Calculated properties

r²SCAN run on RaSr2O3 (P-3m1) finished: formation energy = -2.79 eV per atom
rev-vdW-DF2 run on Bi4P2Te3 (P-3m1) finished: formation energy = -0.07 eV per atom
r²SCAN run on orthorhombic ZrRhZn (Cmcm) finished: formation energy = -0.73 eV per atom
HSE06 run on monoclinic Ga3AlO6 (Cm) finished: formation energy = -2.25 eV per atom
B3LYP run on monoclinic CaZn15O16 (Cm) finished: formation energy = -1.75 eV per atom
r²SCAN run on Ba2DySbO6 (Fm-3m) finished: formation energy = -2.96 eV per atom
r2SCAN+rVV10 run on monoclinic FeZr3I3 (P21/m) finished: formation energy = -0.67 eV per atom
r2SCANh run on PbHg8Zn7O16 (C2/m) finished: formation energy = -0.91 eV per atom
r2SCANh run on tetragonal AgCuHgSnSe4 (I-4) finished: formation energy = -0.36 eV per atom
r²SCAN run on tetragonal Sr3Fe2O4Cl2 (I4/mmm) finished: formation energy = -2.41 eV per atom
r²SCAN run on orthorhombic Fe5Zn3 (Cmmm) finished: formation energy = 0.01 eV per atom
r²SCAN run on cubic Sr3Cu20Sb11 (F-43m) finished: formation energy = -0.16 eV per atom
r²SCAN run on tetragonal CuO2 (P42/mnm) finished: formation energy = -0.19 eV per atom
r2SCAN+U run on monoclinic La3WO7 (P21/m) finished: formation energy = -3.37 eV per atom
r²SCAN run on Ba2ThS4 (Pbam) finished: formation energy = -2.42 eV per atom
r²SCAN run on orthorhombic NbNiGe (Pnma) finished: formation energy = -0.53 eV per atom
r²SCAN run on hexagonal CeOs3B2 (P6/mmm) finished: formation energy = -0.40 eV per atom
r2SCAN+rVV10 run on cubic Mg (P4132) finished: formation energy = 0.04 eV per atom
r²SCAN run on cubic Mo6GeSi (Pm-3) finished: formation energy = -0.24 eV per atom
r2SCAN0 run on triclinic BaSr(O2)2 (P1), spin-restricted finished: formation energy = -2.04 eV per atom
r²SCAN run on cubic Bi3In5O12 (Ia-3d) finished: formation energy = -1.52 eV per atom
r²SCAN run on TaCoSi (Pnma) finished: formation energy = -0.68 eV per atom
r2SCAN+rVV10 run on monoclinic In8Te12Se3 (C2/c) finished: formation energy = -0.44 eV per atom
HSE06 run on hexagonal Mg2Ti3O8 (P63mc) finished: formation energy = -3.08 eV per atom
r²SCAN run on triclinic Bi16Ti15SnO56 (P-1) finished: formation energy = -2.35 eV per atom
r2SCAN+rVV10 run on La2PbTe (R-3m) finished: formation energy = -1.36 eV per atom
r²SCAN run on hexagonal K2Ca2Si2O7 (P63/mcm) finished: formation energy = -2.91 eV per atom
r²SCAN run on monoclinic TaTeS (P21/m) finished: formation energy = -0.79 eV per atom
r2SCAN+rVV10 run on InVO4-V finished: formation energy = -2.28 eV per atom
r2SCAN+rVV10 run on monoclinic Sr4PI5 (C2/m) finished: formation energy = -1.84 eV per atom
r²SCAN run on orthorhombic Y2AgSe (Cmcm) finished: formation energy = -1.18 eV per atom
r²SCAN run on monoclinic Tl3ScSe3 (P21/m) finished: formation energy = -1.03 eV per atom